Simulation summary

r2SCAN gives Fe2CoPd9 (space group P4/mmm) (+6.75% shear strain between [001] and [100]) a magnetic moment of 1.0 Bohr magnetons per atom. r2SCAN predicts that Mn2CoPt2Pd3 (space group Amm2) has a magnetic moment of 1.4 Bohr magnetons per atom. r2SCAN gives Ti₂CoCu (space group I4/mmm) a magnetic moment of 0.3 Bohr magnetons per atom. TASK gives Ni₄In (space group Imma) a magnetic moment of 0.3 Bohr magnetons per atom. PBEsol predicts that VBAsO (space group P4/nmm) has a magnetic moment of 0.7 Bohr magnetons per atom. HSE06 predicts that beta-uranium disilicide (space group P6/mmm) (+2% (101̄0) biaxial strain) has a magnetic moment of 0.7 Bohr magnetons per atom. optPBE-vdW predicts that CoIr₂Si₄ (space group C2/m) has a magnetic moment of 0.1 Bohr magnetons per atom. BEEF-vdW gives Mn₂Co₃Ge (space group P6₃/mmc) a magnetic moment of 1.8 Bohr magnetons per atom. PBEsol gives Chevrel-phase NpMo6Se8 (space group R-3) a magnetic moment of 0.2 Bohr magnetons per atom. WC predicts that Cu2Sb-type manganese aluminum germanide (space group P4/nmm) has a magnetic moment of 0.6 Bohr magnetons per atom. Measurements on it find a saturation moment per atom of 0.567 μB (Cu2Sb type). PBEsol gives Hf₂Co₆B (space group Fm3̄m) a magnetic moment of 0.2 Bohr magnetons per atom. HSE06 predicts that Mn3Pt5 (space group P2/m) (-0.5% biaxial strain in the (001) plane) has a magnetic moment of 0.0 Bohr magnetons per atom. r2SCAN gives rhombohedral bismuth iron oxide (strained +4.5% in shear between [11̄00] and [0001]) a magnetic moment of 0.0 Bohr magnetons per atom. As measured, BiFeO3 (perovskite) has a saturation moment per atom of 0.01 μB (in a saturating field, 5 K, weak ferromagnetism of canted antiferromagnet, epitaxial film, SQUID magnetometry). LDA gives CrFe₃Te₄ (space group P4̄3m) (-3% biaxial strain parallel to (001), zero out-of-plane strain) a magnetic moment of 0.8 Bohr magnetons per atom. LDA+SOC predicts that Pt₄CoCu₅ (space group C2/m) has a magnetic moment of 0.2 Bohr magnetons per atom. r2SCAN predicts that BaSrMnSbO₆ (space group F4̄3m) has a magnetic moment of 0.4 Bohr magnetons per atom. WC predicts that Mg₄NiO₅ (space group C2/m) (ferromagnetic alignment) has a magnetic moment of 0.2 Bohr magnetons per atom. r2SCAN gives fergusonite gadolinium orthoniobate a magnetic moment of 1.2 Bohr magnetons per atom. r2SCAN predicts that Co8Ni (space group I4/mmm) has a magnetic moment of 1.7 Bohr magnetons per atom. r2SCAN gives D023 MnPd3 (space group I4/mmm) (-1.5% biaxial strain in the (001) plane) a magnetic moment of 1.2 Bohr magnetons per atom. LDA (VWN) gives Co₂NiAl (space group Fm3̄m) a magnetic moment of 0.5 Bohr magnetons per atom. PBEsol+U gives SmNiRuGe₂ (space group I4̄m2) (under 3 GPa pressure) a magnetic moment of 1.2 Bohr magnetons per atom. SOGGA11 gives VCr2CoRh4 (space group I4/mmm) a magnetic moment of 0.1 Bohr magnetons per atom. PBEsol+SOC predicts that MoMnOsZn (space group F4̄3m) has a magnetic moment of 0.2 Bohr magnetons per atom. r2SCAN+SOC predicts that Co2Pd2Fe (space group I4mm) has a magnetic moment of 1.5 Bohr magnetons per atom. PBEsol+SOC predicts that UNiP₂ (space group P4/nmm) (+1.5% (001) biaxial strain) has a magnetic moment of 0.2 Bohr magnetons per atom. r2SCAN gives MgVN₂ (space group R3̄m) (AFM, alternating (101̄1) planes) a magnetic moment of 0.0 Bohr magnetons per atom. r2SCAN gives CoNi7B4 (space group Amm2) (+2% uniaxial strain along [001]) a magnetic moment of 0.1 Bohr magnetons per atom. WC predicts that InFeGaF₆ (space group C2) (90° spiral magnetic order) has a magnetic moment of 0.0 Bohr magnetons per atom. SCAN0 gives C12H11Cl3CoN6 (space group P-1) (at 2 GPa) a magnetic moment of 0.1 Bohr magnetons per atom. r2SCAN gives HfFe₂ (space group Fd3̄m) (spin arrangement: tetrahedral) a magnetic moment of 0.0 Bohr magnetons per atom. Measurements on HfFe2 (MgCu2 type, Fd-3m) find a saturation moment per atom of 0.973 μB. PBEsol predicts that CsSmO2 (space group R-3m) (on the lattice of RbSmO2) has a magnetic moment of 1.2 Bohr magnetons per atom.